DFT results

formula  space group  system  theory  surface energy [J m-2]
(001) La5 N9 Si3 surface  Cmce, orthorhombic  terminated by half a layer of La<sub>2</sub>N<sub>4</sub>, with Si beneath  DFT (r2SCAN)  1.62